Formula & Space group & Case & Functional & Remark & Result \\
\hline
orthorhombic Cu$_{3}$PSe$_{4}$ & No. 31 & manganese on the copper site (site 2 of 2), 1/12 substitution & HSE & doubtful: it includes the strain energy of another functional's geometry & ΔE$_{sub}$ -0.11 eV \\
4Hb-TaS$_{2}$ & - & aluminum on the tantalum site (site 1 of 2), 1/12 substitution & r²SCAN+D3(BJ) & - & ΔE$_{sub}$ 0.81 eV \\
hexagonal Ni$_{6}$Zn$_{2}$Ge & No. 189 & (10-10) surface plane, 11.7 Å thick film & r²SCAN+rVV10 & - & surface energy 2.24 J m-2 \\
Cs5AuAsP & R3m & - & GGA-PBEsol & - & direction-averaged hole mass m$_{h}$ (harmonic mean) 0.620 m0; Hill shear modulus 6.91 GPa; Hill-averaged Young's modulus 18.36 GPa; highest zone-center phonon frequency of the computed cell 294.6 cm⁻¹; alloy formation enthalpy from the R-3m parent compounds Cs$_{5}$AuAs$_{2}$ and Cs$_{5}$AuP$_{2}$ -0.475 meV/atom; Voigt-Reuss-Hill Poisson ratio ν$_{VRH}$ 0.329 \\
tetragonal MgCd$_{4}$Se$_{5}$ & No. 82 & (100) surface plane, 4.8 Å thick film & PET-OMat-S (machine-learned potential) & - & surface energy 0.42 J m-2 \\
tetragonal LaHf$_{2}$Ir$_{2}$ & No. 139 & (100) surface plane, 4.5 Å thick film & r²SCAN & - & surface energy 1.61 J m-2 \\
tetragonal ScHfZn$_{2}$ & No. 123 & (110) surface plane, 6.9 Å thick film & r²SCAN & - & mean distance to the closest neighbouring atom 2.814 Å; height difference between the highest and lowest nuclei in the film 5.001 Å; shortest interatomic distance 2.764 Å \\
tetragonal Ru$_{2}$Al$_{3}$ & No. 139 & nickel on the aluminum site (next to 9 Al and 5 Ru), 1/27 substitution & r²SCAN+rVV10 & - & ΔE$_{sub}$ 1.79 eV \\